Formula; Space group; Theory; Magnetic moment [μB/atom]
GaAlS3; P-3m1; r2SCAN+rVV10; 0.00